{"compound": "hydroxylated monoclinic ZrO2(-111), with 4.5 bridging OH per nm²", "system": "reaction O-H* + Mo(NtBu)2(NMe2)2 → O-Mo(NtBu)(NHtBu)(NMe2)2* (Mo(NtBu)2(NMe2)2 = bis(tert-butylimido)bis(dimethylamido)molybdenum), 1.33 nm² cell", "method": "ωB97M-V//r²SCAN+rVV10", "remark": "r2SCAN+rVV10 missed its lab check on barriers", "ETS relative to the separated reactants [eV]": -2.01}
{"compound": "OH-terminated amorphous Al2O3 (7.2 OH nm⁻²)", "system": "reaction [C2H5O]* + Mo(NtBu)2(NMe2)2 → NMe2* + [C2H5O]Mo(NtBu)2(NMe2) (Mo(NtBu)2(NMe2)2 = bis(tert-butylimido)bis(dimethylamido)molybdenum) at a full inhibitor layer of ethanol (bound by EtOH + OH* → C2H5O* + H2O; 5.4 per nm²), 1.11 nm² surface unit cell", "method": "HSE06-D3(BJ)//r²SCAN+rVV10", "remark": "not checked against measurements; from a constrained structure, not a true saddle; one patch of a glass that a learned potential made; the constraint may raise the top; the products lie above the transition state; the slab has a lower form", "ETS relative to the separated reactants [eV]": 1.17}
{"compound": "clean Ru(0001)", "system": "reaction CoCp(CO)2 → Co(C5H5)(CO)* + CO* (CoCp(CO)2 = dicarbonyl(cyclopentadienyl)cobalt) at a full inhibitor layer of bis(dimethylamino)dimethylsilane (bound by SiMe2(NMe2)2 → SiC6H17N2* + ½ H2; 1.9 per nm²), 1.57 nm² surface unit cell", "method": "optB88-vdW//r²SCAN+rVV10", "remark": "not checked against measurements; the inhibitors move aside, over an unknown barrier; the top may be a constrained point on the way into the layer", "ETS relative to the separated reactants [eV]": -0.34}
{"compound": "methylated a-SiO2 (SiOCH model) with 2.8 Si-CH3 and 1.4 OH per nm²", "system": "reaction C-H* + RuO4 → C-(RuO4·H)* at a full inhibitor layer of methanesulfonic acid (bound by MeSO3H + OH* → CH3SO3* + H2O; 0.7 per nm²), 1.45 nm² surface unit cell", "method": "r²SCAN+rVV10", "remark": "not checked against measurements; one patch of a glass that a learned potential made; the slab may have a lower form", "ETS relative to the separated reactants [eV]": 0.81, "activation barrier relative to the adsorbed state [eV]": 1.29, "inhibitor-induced shift in transition-state energy (inhibited minus uninhibited surface, each at its best site) [eV]": 0.03, "E(adsorbed products) − E(separated reactants) [eV]": -0.72}
{"compound": "a-Si3N4 slab terminated by NH2 (4.3 nm⁻²) and NH (4.3 nm⁻²)", "system": "reaction N-H* + HfCl4 → N-HfCl3* + HCl at a full inhibitor layer of butyltrihydroxysilane (bound by Si(nBu)(OH)3 + NH2* → SiC4H11O3* + NH3; 3.4 per nm²), 1.16 nm² surface unit cell", "method": "optB88-vdW//r²SCAN+rVV10", "remark": "not checked against measurements; an unconfirmed saddle; its edge-sharing tetrahedra may be unusually reactive; one patch of a glass that a learned potential made; the slab has a lower form", "ETS relative to the separated reactants [eV]": 1.38, "activation barrier relative to the adsorbed state [eV]": 2.41, "inhibitor-induced shift in transition-state energy (inhibited minus uninhibited surface, each at its best site) [eV]": 2.61}
{"compound": "OH-terminated amorphous HfO2 (6.7 OH nm⁻²)", "system": "reaction Hf(NMe2)4 → HfC8H24N4(H)* (in which the surface's O-H bond parts, with what it took from the surface in brackets; Hf(NMe2)4 = tetrakis(dimethylamido)hafnium) at a full inhibitor layer of acetylacetone (enol) (bound by Hacac + OH* → C5H7O2* + H2O; 3.3 per nm²), 1.19 nm² surface unit cell", "method": "rev-vdW-DF2//r²SCAN+rVV10", "remark": "not checked against measurements; one patch of a glass that a learned potential made", "ETS relative to the separated reactants [eV]": 0.57, "activation barrier relative to the adsorbed state [eV]": 1.20, "inhibitor-induced shift in transition-state energy (inhibited minus uninhibited surface, each at its best site) [eV]": 2.44, "E(adsorbed products) − E(separated reactants) [eV]": -0.28}
{"compound": "AlN(0001), with NH2 on three in four of the top Al atoms and NH3 on the rest", "system": "reaction N-H* + MoOCl4 → N-MoOCl3* + HCl, 1.00 nm² cell", "method": "rev-vdW-DF2//r²SCAN+rVV10", "remark": "r2SCAN+rVV10 missed its lab check on barriers; other bonds change too; the polar slab has an unscreened field", "ETS relative to the separated reactants [eV]": 0.03}
{"compound": "clean Mo(110)", "system": "reaction HfCl4 → HfCl3* + Cl* at a full inhibitor layer of bis(dimethylamino)dimethylsilane (bound by SiMe2(NMe2)2 → SiC6H17N2* + ½ H2; 2.0 per nm²), 1.54 nm² surface unit cell", "method": "rev-vdW-DF2//r²SCAN+rVV10", "remark": "not checked against measurements; the inhibitors move aside, over an unknown barrier; the top may be a constrained point on the way into the layer", "ETS relative to the separated reactants [eV]": 0.23, "inhibitor-induced shift in transition-state energy (inhibited minus uninhibited surface, each at its best site) [eV]": 3.07}
{"compound": "bare Cu(111)", "system": "reaction AlMe2(OiPr) → AlMe(OiPr)* + Me* (AlMe2(OiPr) = isopropoxodimethylaluminium) at a full inhibitor layer of acetic acid (bound by AcOH → C2H3O2* + ½ H2; 6.7 per nm²), less one molecule per cell,, 1.48 nm² cell", "method": "rev-vdW-DF2//r²SCAN+rVV10", "remark": "not checked against measurements; an unconfirmed saddle; the inhibitors move aside, over an unknown barrier", "ETS relative to the separated reactants [eV]": 0.07, "activation barrier relative to the adsorbed state [eV]": 1.04, "inhibitor-induced shift in transition-state energy (inhibited minus uninhibited surface, each at its best site) [eV]": 0.81}
{"compound": "Si0.5Ge0.5(100)-(2×1), with one F on each dimer atom", "system": "etch step (*Ge)2(*SiF)GeF + F(g) → (*Ge)2GeF2 + *SiF• (F• breaking the Ge-Si dimer bond, from the Ge side), 1.22 nm² cell", "method": "HSE06-D3(BJ)//r²SCAN+rVV10 with a ωB97M-V cluster correction", "remark": "r2SCAN+rVV10 missed its lab check on barriers; a barrierless path may exist; its electronic state is in doubt; one random arrangement of the alloy; semilocal DFT tends to lower or remove radicals' barriers", "transition state energy with respect to the separated reactants [eV]": -2.46, "barrier height for the reverse reaction [eV]": 0.63}
{"compound": "clean TiN(100) surface", "system": "reaction Ru(EtCp)(dmpd) → Ru(EtCp)* + dmpd* (Ru(EtCp)(dmpd) = (2,4-dimethylpentadienyl)(ethylcyclopentadienyl)ruthenium) at a full inhibitor layer of butanethiol (bound by BuSH → C4H9S* + ½ H2; 5.6 per nm²), less one molecule per cell,, 1.78 nm² surface unit cell", "method": "rev-vdW-DF2//r²SCAN+rVV10", "remark": "not checked against measurements; from a constrained structure, not a true saddle; the inhibitors move aside, over an unknown barrier; the reference layer relaxed to a lower form", "ETS relative to the separated reactants [eV]": 8.22, "inhibitor-induced shift in transition-state energy (inhibited minus uninhibited surface, each at its best site) [eV]": 7.85}
{"compound": "Si4O5N2 (amorphous)", "system": "reaction Si-O + H2O → Si-OH + H-O of one molecule with one Si-O bond, for one 1.64 Å Si–O bond selected for low transition-state energy, attacked Si coordinated by 3 O and 1 N, leaving O by 2 Si, Si–O–Si angle 94°", "method": "rev-vdW-DF2 on r²SCAN+rVV10 geometries", "remark": "barely checked against measurements; a learned potential made the glass; probably about 0.2 eV too low, to judge by coupled cluster on molecules", "barrier height ΔE‡ relative to the infinitely separated molecule and glass [eV]": 0.19, "activation energy relative to the molecule's lowest-energy state next to the bond [eV]": 0.70}